Calculated properties

Calculations on an O atom (bonded to 1 In and 2 Ga at 1.83 to 2.23 Å) in amorphous In-Ga-O with In:Ga = 1:2 (no defects, quench #8) with DFT-r2SCAN (remark: such values missed their lab check; a learned potential made the glass) yield a ¹⁷O quadrupole coupling constant (C_Q) of -3.64 MHz and an EFG asymmetry parameter η of 0.78. Calculations on an O atom (bonded to 3 In and 1 Zn; 2.94 Å from the defect) at an O vacancy holding one H (charge +1; as H on metal; the missing O was bonded to 3 In and 1 Zn; nearest metals In at 2.1 Å, In at 2.2 Å, In at 2.5 Å, Zn at 2.7 Å and In at 3.6 Å) in amorphous In-Zn-O with In:Zn = 2:1 with DFT-r2SCAN (remark: such values missed their lab check; a learned potential made the glass; includes a lasting rearrangement of the glass) yield a ¹⁷O quadrupole coupling constant (C_Q) of 1.66 MHz and an EFG asymmetry parameter η of 0.09. With DFT-r2SCAN, we obtain for an O atom (bonded to 3 Ga; 2.86 Å from the defect) at an O vacancy with one H 2.6 Å away (charge -1; as H on metal; the missing O was bonded to 3 Ga; the metals nearest to the vacant site are Ga at 1.4 Å, Ga at 1.6 Å, Ga at 2.2 Å, Ga at 3.4 Å and Zn at 3.4 Å) in amorphous Ga-Zn-O with Ga:Zn = 2:1 (remark: such values missed their lab check; a learned potential made the glass; metals trap two of the electrons) a ¹⁷O quadrupole coupling constant (C_Q) of 5.47 MHz and an EFG asymmetry parameter η of 0.84. With LAK on r2SCAN geometries, we obtain for an O atom (bonded to 2 Ga and 1 Zn; 3.87 Å from the defect) at an O vacancy holding one H (charge -1; as H on metal; the missing O was bonded to 2 Ga and 2 Zn; nearest metals Ga at 1.1 Å, Ga at 1.7 Å, Zn at 2.3 Å, Zn at 2.4 Å and Zn at 3.5 Å) in amorphous Ga-Zn-O with Ga:Zn = 1:1 (remark: such values missed their lab check; a learned potential made the glass; metals trap two of the electrons) a ¹⁷O quadrupole coupling constant (C_Q) of 4.89 MHz. Calculations on an O atom (bonded to 4 Zn at 1.94 to 2.04 Å) in amorphous Ga-Zn oxide (Ga:Zn = 1:2) (defect-free, quenched sample 5) with DFT-r2SCAN (remark: such values missed their lab check; a learned potential made the glass) yield a ¹⁷O quadrupole coupling constant (C_Q) of 4.67 MHz and an EFG asymmetry parameter η of 0.09. With LAK on r2SCAN geometries, we obtain for an O atom (bonded to 3 In; 3.17 Å from the defect) at an O vacancy (charge 0; the missing O was bonded to 2 In and 2 Zn; nearest metals Zn at 1.4 Å, Zn at 1.5 Å, In at 2.4 Å, In at 2.6 Å and Zn at 3.6 Å) in amorphous 3:1:1 indium-gallium-zinc oxide (remark: such values missed their lab check; a learned potential made the glass) a ¹⁷O quadrupole coupling constant (C_Q) of 4.64 MHz. With DFT-r2SCAN, we obtain for an O atom (neighbours Ga at 1.96 Å (which has 5 O), In at 2.19 Å (6 O), In at 2.19 Å (5 O), In at 2.32 Å (7 O); 3.99 Å from the defect) at an O vacancy with one H 2.6 Å away (charge -1; as H on metal; the missing O was bonded to 3 In and 1 Zn; the metals nearest to the vacant site are Ga at 1.7 Å, In at 1.7 Å, In at 2.5 Å, In at 2.9 Å and Zn at 3.2 Å) in amorphous 4:1:1 indium-gallium-zinc oxide (remark: such values missed their lab check; a learned potential made the glass; metals trap two of the electrons, and in HSE06 such forms are almost never as stable as charge +1; the sign means little, as η is near 1) a ¹⁷O quadrupole coupling constant (C_Q) of -2.38 MHz and an EFG asymmetry parameter η of 0.84. Calculations on an O atom (bonded to 2 Ga and 1 Zn; 3.43 Å from the defect) at an O vacancy holding one H (charge -1; as H on metal; the missing O was bonded to 2 In, 1 Ga and 1 Zn; nearest metals Ga at 2.1 Å, In at 2.2 Å, Zn at 2.2 Å, In at 2.4 Å and Zn at 3.2 Å) in amorphous In-Ga-Zn oxide (In:Ga:Zn = 1:3:2) with LAK on r2SCAN geometries (remark: such values missed their lab check; a learned potential made the glass; it may ionize in a larger cell; metals trap two of the electrons, and in HSE06 such forms are almost never as stable as charge +1; the sign means little, as η is near 1) yield a ¹⁷O quadrupole coupling constant (C_Q) of -2.78 MHz. With DFT-r2SCAN, we obtain for an O atom (bonded to 2 Ga and 1 Zn; 3.25 Å from the defect) at an O vacancy with one H 3.7 Å away (charge -1; as H on metal; the missing O was bonded to 1 In, 1 Ga and 2 Zn; the metals nearest to the vacant site are Ga at 1.2 Å, Ga at 1.7 Å, Ga at 2.8 Å, Zn at 3.0 Å and In at 3.3 Å) in amorphous InGaZnO4 (cooled at 3 K/ps) (remark: such values missed their lab check; a learned potential made the glass; it may ionize in a larger cell; metals trap two of the electrons, and in HSE06 such forms are almost never as stable as charge +1) a ¹⁷O quadrupole coupling constant (C_Q) of 5.12 MHz and an EFG asymmetry parameter η of 0.48. With DFT-r2SCAN, we obtain for an O atom (bonded to 1 In and 3 Ga; 2.82 Å from the defect) at an O vacancy holding one H (charge +1; as H on metal; the missing O was bonded to 3 Ga; nearest metals Ga at 2.0 Å, Ga at 2.1 Å, Ga at 2.2 Å, In at 3.5 Å and In at 3.7 Å) in amorphous In-Ga-O with In:Ga = 1:5 (remark: such values missed their lab check; a learned potential made the glass; the sign means little, as η is near 1) a ¹⁷O quadrupole coupling constant (C_Q) of -2.62 MHz and an EFG asymmetry parameter η of 0.94. Calculations on an O atom (bonded to 3 In; 3.38 Å from the defect) at interstitial H (charge -1; as a hydroxyl; nearest metals In at 2.1 Å, In at 2.4 Å, In at 2.4 Å, In at 2.7 Å and In at 2.8 Å) in amorphous In-Ga oxide (In:Ga = 2:1) with DFT-r2SCAN (remark: such values missed their lab check; a learned potential made the glass; the structure isn't a minimum in HSE06; it may ionize in a larger cell; metals trap two of the electrons, and in HSE06 such forms are almost never as stable as charge +1) yield a ¹⁷O quadrupole coupling constant (C_Q) of 4.46 MHz and an EFG asymmetry parameter η of 0.24. Calculations on an O atom (bonded to 2 In and 2 Zn at 1.95 to 2.21 Å) in amorphous In-Zn oxide (In:Zn = 1:5) (defect-free, quenched sample 6) with DFT-r2SCAN (remark: such values missed their lab check; a learned potential made the glass; the sign means little, as η is near 1) yield a ¹⁷O quadrupole coupling constant (C_Q) of -2.22 MHz and an EFG asymmetry parameter η of 0.97. Calculations on an O atom (bonded to 4 Zn; 3.88 Å from the defect) at an O vacancy (charge +2; the missing O was bonded to 4 Zn; nearest metals Zn at 2.3 Å, Zn at 2.4 Å, Zn at 2.6 Å, Zn at 3.3 Å and Zn at 3.4 Å) in amorphous Ga-Zn-O with Ga:Zn = 1:5 with LAK on r2SCAN geometries (remark: such values missed their lab check; a learned potential made the glass) yield a ¹⁷O quadrupole coupling constant (C_Q) of -2.88 MHz. With LAK on r2SCAN geometries, we obtain for an O atom (bonded to 2 In and 1 Ga; 3.13 Å from the defect) at an O vacancy holding one H (charge +1; as H on metal; the missing O was bonded to 2 In and 1 Ga; nearest metals In at 1.9 Å, In at 2.1 Å, Ga at 2.7 Å, Ga at 3.1 Å and Ga at 3.4 Å) in amorphous 3:2:1 indium-gallium-zinc oxide (remark: such values missed their lab check; a learned potential made the glass) a ¹⁷O quadrupole coupling constant (C_Q) of 3.42 MHz. With DFT-r2SCAN, we obtain for an O atom (bonded to 2 In and 2 Zn at 1.94 to 2.14 Å) in amorphous In-Zn-O with In:Zn = 1:2 (no defects, quench #3) (remark: such values missed their lab check; a learned potential made the glass) a ¹⁷O quadrupole coupling constant (C_Q) of 2.18 MHz and an EFG asymmetry parameter η of 0.34. With HSE06 on r2SCAN geometries, we obtain for an O atom (neighbours Ga at 1.79 Å (which has 3 O), Zn at 1.92 Å (4 O), In at 2.22 Å (6 O); 2.28 Å from the defect) at an O vacancy holding one H (charge +1; as H on metal; the missing O was bonded to 1 In, 1 Ga and 1 Zn; nearest metals Ga at 1.9 Å, In at 2.1 Å, Zn at 2.2 Å, Ga at 3.5 Å and Zn at 3.6 Å) in amorphous 1:4:1 indium-gallium-zinc oxide (remark: such values missed their lab check; a learned potential made the glass) a ¹⁷O quadrupole coupling constant (C_Q) of 5.65 MHz and an EFG asymmetry parameter η of 0.52. Calculations on an O atom (bonded to 2 In and 3 Zn at 1.97 to 2.61 Å) in amorphous In-Zn oxide (In:Zn = 5:1) (defect-free, quenched sample 5) with DFT-r2SCAN (remark: such values missed their lab check; a learned potential made the glass) yield a ¹⁷O quadrupole coupling constant (C_Q) of 1.26 MHz and an EFG asymmetry parameter η of 0.64. Calculations on an O atom (bonded to 3 In and 1 Ga; to 2 In and 1 Ga without the defect; 3.60 Å from the defect) at an O vacancy with one H 2.3 Å away (charge -1; as H on metal; the missing O was bonded to 4 In; the metals nearest to the vacant site are Ga at 1.6 Å, In at 2.2 Å, In at 2.3 Å, In at 2.6 Å and In at 3.7 Å) in amorphous In-Ga-O with In:Ga = 3:1 with LAK on r2SCAN geometries (remark: such values missed their lab check; a learned potential made the glass; it may ionize in a larger cell; metals trap two of the electrons, and in HSE06 such forms are almost never as stable as charge +1) yield a ¹⁷O quadrupole coupling constant (C_Q) of -2.08 MHz. Calculations on an O atom (bonded to 2 In and 1 Ga; 3.28 Å from the defect) at interstitial H (charge +1; as a hydroxyl; nearest metals Ga at 2.5 Å, In at 2.6 Å, Ga at 2.7 Å, In at 2.9 Å and Ga at 2.9 Å) in amorphous 2:3:1 indium-gallium-zinc oxide with DFT-r2SCAN (remark: such values missed their lab check; a learned potential made the glass) yield a ¹⁷O quadrupole coupling constant (C_Q) of 5.59 MHz and an EFG asymmetry parameter η of 0.75. With HSE06 on r2SCAN geometries, we obtain for an O atom (bonded to 2 In and 2 Zn; 2.94 Å from the defect) at an O vacancy holding two H (charge +2; as one H on metal and a hydroxyl; the missing O was bonded to 3 In; nearest metals In at 1.9 Å, In at 2.3 Å, In at 2.7 Å, Zn at 3.3 Å and Zn at 3.4 Å) in amorphous In-Zn-O with In:Zn = 1:1 (remark: such values missed their lab check; a learned potential made the glass; includes a lasting rearrangement of the glass) a ¹⁷O quadrupole coupling constant (C_Q) of 2.32 MHz. Calculations on an O atom (bonded to 1 In and 2 Ga; 2.55 Å from the defect) at an O vacancy with one H 3.3 Å away (charge -1; as H on metal; the missing O was bonded to 2 Ga and 1 Zn; the metals nearest to the vacant site are In at 1.5 Å, Ga at 1.8 Å, Zn at 2.1 Å, In at 3.2 Å and Ga at 3.3 Å) in amorphous 1:2:1 indium-gallium-zinc oxide with LAK on r2SCAN geometries (remark: such values missed their lab check; a learned potential made the glass; metals trap two of the electrons, and in HSE06 such forms are almost never as stable as charge +1) yield a ¹⁷O quadrupole coupling constant (C_Q) of 5.04 MHz. With HSE06 on r2SCAN geometries, we obtain for an O atom (bonded to 1 In and 3 Zn; 3.27 Å from the defect) at interstitial H (charge +1; as a hydroxyl; nearest metals Zn at 2.2 Å, Zn at 2.3 Å, Zn at 2.5 Å, Zn at 2.7 Å and Zn at 2.7 Å) in amorphous In-Zn oxide (In:Zn = 1:3) (remark: such values missed their lab check; a learned potential made the glass) a ¹⁷O quadrupole coupling constant (C_Q) of -2.10 MHz. Calculations on an O atom (bonded to 2 In, 1 Ga and 1 Zn; to 2 In and 1 Ga without the defect; 2.00 Å from the defect) at an O vacancy (charge +2; the missing O was bonded to 2 In, 1 Ga and 1 Zn; nearest metals Ga at 1.6 Å, Zn at 2.1 Å, In at 2.6 Å, In at 2.8 Å and Zn at 3.4 Å) in amorphous 2:1:2 indium-gallium-zinc oxide with DFT-r2SCAN (remark: such values missed their lab check; a learned potential made the glass) yield a ¹⁷O quadrupole coupling constant (C_Q) of 4.20 MHz and an EFG asymmetry parameter η of 0.20. Calculations on an O atom (bonded to 3 In and 1 Zn; 2.71 Å from the defect) at an O vacancy holding one H (charge -1; as H on metal; the missing O was bonded to 2 In and 2 Zn; nearest metals Zn at 1.5 Å, In at 1.7 Å, Zn at 2.1 Å, In at 2.5 Å and In at 3.5 Å) in amorphous 2:1:3 indium-gallium-zinc oxide with DFT-r2SCAN (remark: such values missed their lab check; a learned potential made the glass; it may ionize in a larger cell; metals trap two of the electrons, and in HSE06 such forms are almost never as stable as charge +1) yield a ¹⁷O quadrupole coupling constant (C_Q) of -0.45 MHz and an EFG asymmetry parameter η of 0.75. Calculations on an O atom (bonded to 2 Ga and 1 Zn at 1.81 to 1.95 Å) in amorphous Ga-Zn-O with Ga:Zn = 5:1 (no defects, quench #3) with DFT-r2SCAN (remark: such values missed their lab check; a learned potential made the glass) yield a ¹⁷O quadrupole coupling constant (C_Q) of 4.95 MHz and an EFG asymmetry parameter η of 0.27. With HSE06 on r2SCAN geometries, we obtain for an O atom (bonded to 3 In and 1 Ga; 2.48 Å from the defect) at interstitial H (charge -1; as H on metal; nearest metals In at 1.8 Å, Ga at 1.9 Å, Ga at 2.7 Å, Ga at 3.2 Å and In at 3.2 Å) in amorphous 2:1:1 indium-gallium-zinc oxide (remark: such values missed their lab check; a learned potential made the glass; the structure isn't a minimum in HSE06; usually not the lowest form at this charge; includes a lasting rearrangement of the glass) a ¹⁷O quadrupole coupling constant (C_Q) of 3.66 MHz. Calculations on an O atom (bonded to 1 Ga and 2 Zn; 3.66 Å from the defect) at interstitial H (charge -1; as a hydroxyl; nearest metals Zn at 2.5 Å, Zn at 2.5 Å, In at 2.7 Å, Zn at 2.7 Å and Zn at 2.8 Å) in amorphous 1:1:4 indium-gallium-zinc oxide with HSE06 on r2SCAN geometries (remark: such values missed their lab check; a learned potential made the glass; metals trap two of the electrons, and in HSE06 such forms are almost never as stable as charge +1; includes a lasting rearrangement of the glass) yield a ¹⁷O quadrupole coupling constant (C_Q) of 4.04 MHz.